First-principles data

Within optB86b-vdW, a freestanding sheet of ordered W$_{0.5}$Mo$_{0.5}$Te$_2$ is found to have a calculated minimum direct band gap of 1.119 eV.
Within PET-OMat-S (machine-learned potential), Ti4Co7Ge3Si3 (R3m) is found to have a G$_{VRH}$ of 106.8 GPa, a Young's modulus E in the Hill approximation of 266.9 GPa, an elastic constant C$_{11}$ of 327.0 GPa, an elastic constant C$_{12}$ of 106.5 GPa, an elastic constant C$_{13}$ of 100.2 GPa and an elastic constant C$_{33}$ of 327.9 GPa.